{"compound": "thermal atomic layer deposition of tungsten on tungsten (110) by alternating exposures to first W((CH₃)₃CN)2(N(CH₃)₂)2 and then (CH₃)₃CNH₂", "system": "doses: 10 Pa for 2 s then 100 Pa for 10 s, with 5 s purges", "method": "a mean-field microkinetic model on optB88-vdW//rev-vdW-DF2 (worse than guessing on published processes)", "remark": "this model missed its lab check; the model has no sink for the precursor's carbon, so any that stays limits growth; no growth of W, with solid WC favoured; that may be false, as this functional puts deposition too far uphill", "net growth per cycle of tungsten at a deposition temperature of 300 °C [atoms/nm²]": 0.00, "net growth per cycle of tungsten at a deposition temperature of 400 °C [atoms/nm²]": 0.00}